First-principles data

Compound	Space group	Theory	Mean electron mass [m_e]
AlRaO6I	P312	MGGAC	0.58
RhTaGe	F-43m	DFT (PBEsol)	0.25
CaTlAlS4	Cmcm	DFT-LDA	0.23
copper(III) oxide	Fdd2	AK13	1.22
Tl2Li3Br5	C2/m	HSEsol	0.56
Zn2LiNaCs2Se4	C222	DFT (PBEsol)	0.19
Mg2Al2O5	Ima2	HSE06 hybrid DFT	0.38
Ge6SSe4Te	P3m1	HSE06 hybrid DFT	0.24
ZrAg3NaSe4	P-43m	DFT-LDA	0.25
CdAg2O4	I41/a	LAK	2.25
SnSi3O8	P3	DFT (PBEsol)	0.75
AlGaLi2O4	I-4	r2SCAN+D3(BJ)	0.46